Computed values

[r²SCAN+rVV10] α-cristobalite SiO2(101) slab terminated with Cl at an areal density of 4.9 nm⁻², etch step (*O)3SiCl + HCl(g) → (*O)2SiCl2 + *OH (HCl breaking the Si-O back bond), 1.63 nm² cell: zero-point correction to the activation barrier (from the adsorbed state) = 0.08 eV, zero-point correction to the transition-state energy (relative to the separated reactants) = 0.12 eV, zero-point correction to the adsorption energy before reaction = 0.03 eV, zero-point correction to the reaction energy (from the separated reactants to the product) = 0.13 eV
[r²SCAN+rVV10] hydroxylated α-Al2O3(0001), with 15.3 bridging OH per nm², reaction O-H* + SiMe4 → O-SiMe3* + CH4 (first ligand exchange), 1.37 nm² cell: zero-point correction to the activation barrier (from the adsorbed state) = -0.03 eV, zero-point correction to the transition-state energy (relative to the separated reactants) = -0.03 eV, zero-point correction to the adsorption energy before reaction = 0.00 eV, zero-point correction to the reaction energy (from the separated reactants to the separated products) = -0.10 eV
[r²SCAN+rVV10] H-covered Si(100)-(2×1) at 1 ML (one H per dimer atom), reaction Si-H* + Sb(OEt)3 → Si-Sb(OEt)2* + EtOH (ligand exchange on a hydrogen-ended surface), 1.18 nm² cell: zero-point correction to the activation barrier (from the adsorbed state) = -0.03 eV, zero-point correction to the transition-state energy (relative to the separated reactants) = -0.03 eV, zero-point correction to the adsorption energy before reaction = 0.00 eV, zero-point correction to the reaction energy (from the separated reactants to the separated products) = 0.09 eV
[r²SCAN+rVV10] Ge(111), with one H on each top Ge atom, etch step (*Ge)SiCl3 + HF(g) + H2O(g) → *GeH + H2O(g) + SiCl3F(g) (HF breaking the last Si-Ge back bond, with H2O as the proton's relay), 1.25 nm² cell: zero-point correction to the activation barrier (from the adsorbed state) = 0.00 eV, zero-point correction to the transition-state energy (relative to the separated reactants) = 0.14 eV, zero-point correction to the co-adsorption energy of both molecules before reaction = 0.15 eV, zero-point correction to the reaction energy (from the separated reactants to the separated products) = 0.01 eV